## monoclinic CO2 [Cc]
HSE results
mean distance between the carbon site and the 4 closest atoms: 1.385 Å

## Sn5GeC4 [Cm]
r²SCAN results
mean distance between the carbon site and the 4 closest atoms: 2.191 Å